DFT results

GaAlS3 in Cc, bands: hse06, direction: fastest, kelvin: 300, field: 100, length: 50, height: 0.35 / ensemble Monte Carlo (on r²SCAN's valleys corrected by HSE06, with an input set by hand) (remark: with an input chosen by hand) / maximum of the electron velocity–field curve 1.25 10⁷ cm/s / electric field to reach 90% of the maximum electron drift velocity 93 kV/cm / field strength at which the electron drift velocity v$_d$ peaks 130 kV/cm / drop in electron drift velocity from its peak to its value at twice the peak field 28 % / electron v$_d$ (100 kV/cm) 1.17 10⁷ cm/s / mean electron energy ⟨E⟩ (F = 100 kV/cm) 0.096 eV
chalcopyrite CuAlSe$_2$ / ensemble Monte Carlo (on r²SCAN's valleys corrected by HSE06) / maximum of the electron velocity–field curve 1.77 10⁷ cm/s / transient electron drift velocity averaged over the initial 50 nm at 100 kV/cm 3.11 10⁷ cm/s / electron v$_d$ (100 kV/cm) 0.99 10⁷ cm/s